{"compound": "Al3Sc2YN6", "space_group": "No. 8", "method": "DFT-HSE06", "remark": "doubtful: it includes the strain energy of another functional's geometry", "YSc5N6–YAl5N6 mixing energy (C2/m endmembers as reference) [meV/atom]": 101.9}